DFT results

2H-aluminum nitride, Be_Al–Ca_Al, charge -1, spin 1/2, about C1 symmetry, nucleus: Ca with 5 N at 2.18 to 2.92 Å, part of the defect, 2.21 Å from the atom with the most spin | r2SCAN on HSE06 geometries (remark: the isotropic part lacks core polarization) | a_iso for calcium-43 -20.8 MHz | anisotropic ⁴³Ca hyperfine constant b (A∥ = a + 2b) -7.77 MHz